DFT results

YIn(AsO₄)₂ (space group #119) | hybrid DFT (HSE06) | theoretical smallest direct band-gap energy E_g,dir: 4.55 eV | mass density: 5.28 g/cc | energy relative to the most stable decomposition products: 34 meV atom⁻¹
LiRuSn₄ (space group #140) | r2SCAN, from the optical spectrum | ω_p,intra: 3.65 eV
Mg₃NbN (space group #164) | DFT-PBEsol | formation enthalpy: -0.4 eV/atom
SrZnGe (space group #194) | DFT-PBEsol | line resistivity at 8 nm linewidth and 300 K (square cross-section): 131.8 μΩ cm